formula, functional, remark, result
NH2* + O* → NH* + OH* step on the (0001) surface of Ru, harmonic transition-state theory on r2SCAN+rVV10//rev-vdW-DF2, the same calculation in rev-vdW-DF2 missed its lab check on barriers, "log10 k_fwd (s⁻¹ per site, unit coverages) at 200 °C -0.1; log10 k_fwd (s⁻¹ per site, unit coverages) at 300 °C 2.2; log10 k_fwd (s⁻¹ per site, unit coverages) at 400 °C 3.9; log10 of the backward rate constant in site⁻¹ s⁻¹ at 300 °C and unit coverages 2.0"
MoO2Cl2* + H* → MoO2Cl* + HCl* step on the (110) surface of Mo, harmonic transition-state theory on RPBE//rev-vdW-DF2, "probably too high; only an estimate, as no saddle converged", "log10 k_fwd (s⁻¹ per site, unit coverages) at 200 °C -9.6; log10 k_fwd (s⁻¹ per site, unit coverages) at 300 °C -5.3; log10 k_fwd (s⁻¹ per site, unit coverages) at 400 °C -2.3; log10 of the backward rate constant in site⁻¹ s⁻¹ at 300 °C and unit coverages 8.7"
RhCl3* + Si* → RhCl2* + SiCl* step on the (111) surface of Rh, harmonic transition-state theory on RPBE//rev-vdW-DF2, "the barrier may be too low, as DFT didn't follow the whole path", "log10 k_fwd (s⁻¹ per site, unit coverages) at 200 °C 13.0; log10 k_fwd (s⁻¹ per site, unit coverages) at 300 °C 12.8; log10 k_fwd (s⁻¹ per site, unit coverages) at 400 °C 12.6; log10 of the backward rate constant in site⁻¹ s⁻¹ at 300 °C and unit coverages 6.4"
"F loss from SiHF3* to give SiHF2* and F* on Si-terminated C49-TiSi2(021) (a axis shortest, b axis longest)", harmonic transition-state theory on RPBE//rev-vdW-DF2, -, lg(k_fwd/s⁻¹) at 200 °C 2.3; lg(k_fwd/s⁻¹) at 300 °C 3.9; lg(k_fwd/s⁻¹) at 400 °C 5.0; log10 of the backward rate constant in site⁻¹ s⁻¹ at 300 °C and unit coverages 5.7; common logarithm of the reaction probability per molecule striking the surface from the gas at 300 °C -12.0
CH2(a) → CH(a) + H(a) on the Ir(211) facet, harmonic transition-state theory on r2SCAN+rVV10//rev-vdW-DF2, the same calculation in rev-vdW-DF2 missed its lab check on barriers, lg(k_fwd/s⁻¹) at 200 °C 8.5; lg(k_fwd/s⁻¹) at 300 °C 9.3; lg(k_fwd/s⁻¹) at 400 °C 9.8; log10 of the backward rate constant in site⁻¹ s⁻¹ at 300 °C and unit coverages 4.3
the reaction CH2N* → CH2* + N* on Al-terminated RuAl(100), harmonic transition-state theory on rev-vdW-DF2, this method missed its lab check on barriers, lg(k_fwd/s⁻¹) at 200 °C -4.6; lg(k_fwd/s⁻¹) at 300 °C -1.6; lg(k_fwd/s⁻¹) at 400 °C 0.6; log10 of the backward rate constant in site⁻¹ s⁻¹ at 300 °C and unit coverages -0.5